DFT results

* AlN(10-10) with one NH2 on each surface Al atom and one H on each surface N atom, surface N atom (bonded to H and Al, and to Al of the adsorbate; accepting an H bond from N; 0.2 Å below the adsorbate-free surface's top heavy atom) beside the adsorbed product of the step N-H* + N-AlMe2* → (N)2AlMe* + CH4 (earlier: AlMe3 monomer binds at N-H and loses Me as CH4), coverage 1.08 × 10¹⁴ cm⁻²: HSE06 ΔSCF on r2SCAN+rVV10 geometries (remark: its lab check passed, but had no case like this; the product may have lower forms) N 1s XPS binding energy referred to the vacuum level of the surface before adsorption and calibrated to a single measured peak 400.78 eV, N 1s binding energy shift relative to the substrate peak -0.16 eV
* dissociative electron attachment to gas-phase SnF2Cl2 yielding Cl⁻ and SnF2Cl: B2GP-PLYP-D3(BJ)//ωB97X-D3(BJ) (remark: not checked against measurements) thermochemical threshold at 0 K 0.00 eV
* gaseous HfCp2(OMe)2⁻, doublet, anion of: bis(cyclopentadienyl)dimethoxohafnium: ωB97X-D3(BJ) (remark: more diffuse functions might bind the anion more; the ion is at best metastable) lowest Hirshfeld spin population on one cyclopentadienyl ligand 0.22, highest Hirshfeld spin population on one cyclopentadienyl ligand 0.23, spin population per OMe ligand (Hirshfeld) 0.05
* orthorhombic niobium rhenium silicide NbReSi [Ima2], DFT-r2SCAN optimised structure, c0 < a0 < b0: r2SCAN meta-GGA Sharvin conductance per unit area through the (001) plane 0.166 ×10¹⁵ S/m², Sharvin conductance per unit area through the (100) plane 0.209 ×10¹⁵ S/m², Sharvin conductance per unit area through the (010) plane 0.197 ×10¹⁵ S/m², Sharvin conductance per unit area through the (110) plane 0.210 ×10¹⁵ S/m², Sharvin conductance per unit area through the (101) plane 0.204 ×10¹⁵ S/m², Sharvin conductance per unit area through the (011) plane 0.180 ×10¹⁵ S/m²
* amorphous TiN with one added Na atom, geometry-optimized from the largest cavities, site average: r2SCAN meta-GGA (remark: this method missed its lab check; a learned potential made the glass; the glass settled further at some sites; single hops understate the barrier to diffusion) activation energy of the lowest-barrier elementary jump 1.92 eV, transition-state solution energy for the easiest hop, relative to bulk sodium 2.87 eV
* tetragonal (P42/nmc) HfO2 with Ti on 6.25% of the cation sites, stress-free, one quasi-random Hf30Ti2O64 cell: r2SCAN meta-GGA (remark: not checked against measurements; the tetragonal cell is distorted, and is tetragonal only on average; the cell is held, and may deform if free) average high-frequency dielectric constant ε∞ 4.79
* monoclinic indium gallium zinc oxide InGaZnO4 [P2/m], vacancy on the O sublattice adjacent to Al substituting for Ga, Ga and Zn ordered in rows, charge 0, on the O site with 2 Ga at 1.88 to 2.15 Å and 2 Zn at 1.97 Å, atom: Al with 4 O at 1.76 to 1.78 Å, part of the defect: r2SCAN meta-GGA (remark: the vacancy's electrons may be shared out unevenly) net Bader charge on Al in the ground state 2.48 e
* CH3CH(CH3)CH3* dissociation to CH3CH(CH2)CH3* + H* on the NiAl(110) surface exposing both Al and Ni: RPBE//rev-vdW-DF2 (remark: the reactant is unbound in this method, so this means little) activation energy (Ea) relative to the adsorbed reactant state 1.61 eV
* electron-induced loss of a singly charged fluorine cation from gas-phase IF3 leaving neutral IF2 and 2 free electrons: CCSD(T)//ωB97X-D3(BJ) (remark: not checked against measurements) thermochemical threshold at 0 K 20.42 eV
* monoclinic hafnium zirconium oxide HfZrO4 [Pc], Cr diffusing interstitially, an ordered alloy, path: the lowest for long-range travel along one line, charge +3: DFT (PBEsol) (remark: a rival form or path lies close; the supercell may bias an open shell's anisotropy; not checked against measurements) lowest principal component of the activation elastic dipole tensor, transition state minus the orientation average of the ground state (positive if the crystal expands) -11.4 eV, intermediate principal component of the activation elastic dipole, saddle point minus orientation-averaged ground state (positive if it expands the crystal) -6.6 eV, maximum eigenvalue of the elastic dipole difference P_saddle − ⟨Pgs⟩, with ⟨ ⟩ the average over orientations (positive = expansive) 7.4 eV
* CF2 on bare TiN(111) (Ti termination), coverage 1.08 per nm², reacted: split into CF (on Ti) and F (on Ti), 1 C-F bond opened: rev-vdW-DF2 (remark: the same calculation in r2SCAN+rVV10 missed its lab check; other products may be lower) adsorption energy with surface reaction, referenced to the gas-phase molecule (exothermic negative) -6.35 eV
* zincite (ZnO), Ag substituting for Zn, charge 0, spin 1/2, about C3v symmetry, nucleus: Zn with 4 O at 1.94 to 1.98 Å, 3.3 Å from the atom with the most spin, mean of 6 alike: PBEsol on HSE06 geometries (remark: the isotropic part lacks core polarization) isotropic part of the zinc-67 hyperfine coupling -2.20 MHz, b(⁶⁷Zn) (hyperfine convention A∥ = a + 2b) -0.28 MHz
* Al/Nb-terminated A15 Nb3Al(100) with a flat, clean surface, 1×1 lateral periodicity: LAK + Boltzmann transport (remark: the same calculation in r2SCAN missed its lab check on pure metals) diffusivity of surface scattering, 1 - p (0 if perfectly specular) 0.420, one surface's contribution to (ρ − ρ0)d in a thick film, averaged over all current directions 4.70 μΩ cm nm, thick-film resistivity increase times thickness per surface for current along the lower-resistivity of two perpendicular in-plane axes 4.68 μΩ cm nm, single-surface Δρ × thickness of a thick film, current along the less conductive of two orthogonal surface axes 4.72 μΩ cm nm, degree of diffuse electron scattering 1 - p without relaxation (0 when purely specular) 0.435, thickness-normalised excess resistivity Δρ·d for one surface of a thick film, 100% diffuse scattering 11.17 μΩ cm nm
* SiO2(0001) (α-quartz, bare, siloxane termination), reaction H2O → OH* + H* (dissociative adsorption), slab area 1.44 nm² per cell: HSE06-D3(BJ)//r2SCAN+rVV10 (remark: one edge is a state of the slab's back; the saddle covers only part of the step) theoretical HOMO–LUMO gap of the thin slab at the TS (including surface states) 7.12 eV
* gas-phase dissociation MgCp(SMe) → MgCp + SMe: r2SCAN-D4//ωB97X-D3(BJ) (remark: not checked against measurements) bond dissociation energy (BDE) at 0 K 3.11 eV
* AlH3Cl on the (111) surface of iridium: optB88-vdW//rev-vdW-DF2 (remark: the same calculation in rev-vdW-DF2 missed its lab check; a bond is so stretched that an adsorbate may be little more than its pieces) energy of formation from Al(s), HCl(g) and H2(g) -4.84 eV
* dissociative electron attachment to gas-phase IF4 yielding F⁻ and IF3: PBE0-D3(BJ)//ωB97X-D3(BJ) (remark: not checked against measurements) thermochemical threshold at 0 K -1.28 eV
* Cl on S's site beside Cl on S's site in the same plane in free-standing monolayer 2H-WS2: rev-vdW-DF2 (remark: not checked against measurements) charge-neutral formation energy with respect to Cl2 gas and α-sulfur 2.64 eV
* V_Al at the Al/Cu-terminated C2/m CuAl(20-1) surface, ideal cut, cell with β = 125°: RPBE (remark: the same calculation in r2SCAN missed its lab check on pure metals' adatoms; a lower form of the defect may exist; another, rearranged cut of this plane is lower; this ideal face wouldn't be stable in equilibrium) migration barrier parallel to [0-10] 0.84 eV, sum of formation and migration energies for diffusion along [0-10], stoichiometric composition at 300 °C 1.64 eV, diffusion barrier Em perpendicular to [0-10] 0.84 eV, activation energy Q for diffusion transverse to [0-10], formation plus migration, at exact stoichiometry and 300 °C 1.64 eV
* GaF3(01-12) at its fivefold site, reaction Ga(py)2* + 3 F* → Ga vacancy + GaF3(py)2(g) (py = pyridine) at a top Ga atom (originally bonded to 5 F), 2.01 nm^2 surface supercell: rev-vdW-DF2//r2SCAN+rVV10 (remark: not checked against measurements; a state may be metastable) etch product desorption energy 3.19 eV
* cleavage of the Si–O bond by HF in water for the Si(OSiH3)(OH)2-OSiH3 cluster model of SiO2, 2 additional explicit water molecules, 1 M etchant, associative mechanism: DLPNO-CCSD(T)/CBS//B3LYP-D4 plus ωB97M-V/SMD solvation (remark: this method missed its lab check; in ωB97M-V/SMD it lies below a neighboring minimum, so is no barrier from that side) G_rel of the 2nd TS (H transfer, 25 °C, reference: reactants at infinite separation) 57.3 kJ/mol
* SiCl(CH3)3 + Si2H6 → CH3Si(CH3)2SiH3 + SiH3Cl (silylation, gas phase): ωB97M-V//ωB97X-D3(BJ) (remark: not checked against measurements) ΔrH(298 K) 32.0 kJ/mol, ΔG_rxn (100 °C, 1 bar) 30.0 kJ/mol, ΔG_rxn (200 °C, 1 bar) 29.9 kJ/mol, ΔG_rxn (300 °C, 1 bar) 29.8 kJ/mol, ΔG_rxn (400 °C, 1 bar) 29.9 kJ/mol
* single Cu impurity atom in glassy SiO2 with 1 OH group to 6 Si, -1 charge state, Fermi level at the middle of the gap, averaged over supercells using the most stable site in each: r2SCAN+rVV10 on r2SCAN geometries (remark: not checked against measurements; the glass is a bond-switching model) heat of solution relative to bulk Cu 3.27 eV, solution energy relative to an isolated Cu atom -0.86 eV
* the reaction SiFI2* → SiFI* + I* on Si-terminated CoSi2(111): rev-vdW-DF2 (remark: not checked against measurements) ΔEr (each adsorbed species calculated separately) -0.34 eV